DFT results

According to DFT (LDA), a free-standing 2D crystal of ordered Sn₀.₅Ge₀.₅Bi₂Te₄ (C2/m, No. 12) (2-layer-thick film) has an electron effective mass m* of 0.09 mₑ. At the DFT-PBE level, Sc2Al2SiO8 (Cm) (remark: doubtful) shows an electron effective mass m* of 1.74 mₑ.